According to r²SCAN, BeGaF5 (space group #15) has a quadrupole coupling size (Ga) of 4.27 MHz and a highest NQR line (Ga) of 2.30 MHz.